First-principles data

crystal; symmetry; system; theory; remark; result
amorphous mixed oxide of indium, gallium and zinc in the atomic proportions 1:2:1; -; "O atom (bonded to 2 Ga and 2 Zn; 3.50 Å from the defect) at an O vacancy (charge +2; the missing O was bonded to 2 Ga and 1 Zn; nearest metals Ga at 2.5 Å, Zn at 2.7 Å, Ga at 2.7 Å, Ga at 2.9 Å and Ga at 3.1 Å)"; DFT-r2SCAN; "such values missed their lab check; a learned potential made the glass"; "C_Q(¹⁷O) -2.87 MHz; ηQ 0.18"
clean rutile GeO2 (110) surface; -; ordered monolayer of the carboxylic acid C9H18O2 (R-COOH → RCOO* + H*, R = octyl, H* on a surface anion), 3-molecule cell, 4.2 molecules/nm²; optB88-vdW on rev-vdW-DF2 geometries; "not checked against measurements; sensitive to the slab's thickness; protons moved, so the layer isn't quite the equation's product"; SAM formation energy per molecule vs the unfunctionalized surface and gas-phase precursor (negative if exothermic) -2.72 eV
4H-SiC; P63mc; B on Si's site next to vanadium (V, which isn't a vacancy) on Si's site, 4H polytype, charge -1, spin 1/2, on the hexagonal site of Si and the quasi-cubic site of Si, about C1 symmetry, nucleus: Si with 4 C at 1.85 to 1.89 Å, 3.11 Å from the atom with the most spin; DD-PBE0 on HSE06 geometries; the isotropic part lacks core polarization; "²⁹Si isotropic hyperfine coupling constant -36.2 MHz; ²⁹Si dipolar hyperfine coupling T (A∥ = a_iso + 2T) -1.98 MHz"
MoO2Cl2 adsorbed on Si-terminated Mo3Si(110) precovered with 14.8 H per nm²; -; 1.35 nm² surface supercell; rev-vdW-DF2; "this method missed its lab check on clean surfaces; the layer rearranges into a higher form than its reference, and a lower one may exist; an adsorbed state may be short-lived"; adsorption energy, with more negative values meaning stronger binding -2.37 eV
Si-I; -; substitutional chlorine dopant, charge 0, spin 1/2, about C1 symmetry, nucleus: Si with 3 Si at 2.31 to 2.32 Å, with the most spin; DD-PBE0 on HSE06 geometries; "may be spin-contaminated; the isotropic part lacks core polarization"; "²⁹Si isotropic hyperfine coupling constant -180 MHz; ²⁹Si dipolar hyperfine coupling T (A∥ = a_iso + 2T) -46.9 MHz"
TiC; Fm-3m; In migration by the vacancy mechanism, on C's site, paired with a vacancy of C, rich limits set by the pure elements or spontaneous vacancies, ignoring other compounds; PBEsol on r²SCAN geometries; "the same calculation in r2SCAN missed its lab check; diffusion in real samples may be far faster"; "activation energy for diffusion including vacancy formation in the titanium-rich limit 2.95 eV; activation energy for diffusion including vacancy formation in the carbon-rich limit 3.61 eV"
Mo; Im-3m, no. 229; defect pair of titanium and off-center fluorine, each replacing one molybdenum atom,, 108-site supercell, pair separation 2.06 Å, lattice-site separation 3.15 Å, 4 common host neighbors, F coordinated by 4 Mo; PBEsol on rescaled r²SCAN geometries; "the same calculation in r2SCAN missed its lab check on indium's pairs in Cu and Ag; may include binding to the vacancy beside F"; binding energy (positive for attraction) 0.331 eV
zircon-type HfSiO4; -; defect pair of silicon on the hafnium site and a vacancy on the hafnium sublattice, minimum-energy configuration at every charge state; DFT-r2SCAN; not checked against measurements; "relaxation volume in charge state -1 with the Fermi level at the valence band maximum 5.2 Å3; Ω_rel for q = -1 with EF at the conduction-band minimum 1.2 Å3"
Si–N bond-breaking reaction with two HF in aqueous etching of SiCN, modeled by the Si(CH2SiH3)(OH)2-NHSiH3 cluster; -; extra explicit H2O: 3, etchant: 1 mol/L, preassociated, mechanism: associative; PBE0-D3(BJ)/SMD//B3LYP-D4; "this method missed its lab check; ωB97M-V's Si-N barriers are far below those from measured etch rates"; "ΔG‡ at 25 °C (maximum rise in G from the reactants or any prior minimum) 44.7 kJ/mol; log10 of the per-bond transition state theory rate in s⁻¹ at 25 °C with 1 M preformed etchant complex 5.0"
interstitial H near the interface of HfO2 on GaAs(110); -; 1.7 Å into the amorphous HfO2 from interface 2, the lower (110) face of GaAs against HfO2, bonded to 1 O at charge +1, bonded to 1 Ga + 1 Hf at charge -1, Fermi level at the VBM of GaAs, against H2 molecules; DFT-r2SCAN; "one site in one model; the H stays a proton, with its electrons on the stack's own atoms; not checked against measurements"; formation energy of the defect with charge q = 0 0.99 eV
C_O + H near the interface of amorphous Al2O3 on amorphous InGaZnO4; -; distance from interface 2 into the amorphous InGaZnO4: 3.5 Å; DFT-r2SCAN; "one site in one model; the passivant doesn't stay bonded at the defect; this method missed its lab check"; "O-H bond distance, charge state +7 0.985 Å; harmonic O-H stretch wavenumber, charge state +7 3317 cm⁻¹; O-H stretching-mode wavenumber including anharmonicity, charge state +7 3019 cm⁻¹; harmonic ν̃(O–D) for defect charge +7 2415 cm⁻¹; ν_anh(O-D), charge +7 2258 cm⁻¹"
tetragonal PbTiO3; P4mm; vanadium (V, which isn't a vacancy) on Ti's site, with the pure elements as reservoirs; rev-vdW-DF2 with HSE06 band edges; not checked against measurements; "formation energy with the Fermi level at midgap 2.09 eV; equilibrium charge state for a mid-gap Fermi level 1 e"